DFT results

## Sr₂GeO₄ (I4/mmm)
HSE results
remark: doubtful
hole mass (harmonic mean over directions): 1.345 m_e

## AlGa3S4F4 (P3m1)
HSE06+D3 results
remark: doubtful
hole mass (harmonic mean over directions): 0.563 m_e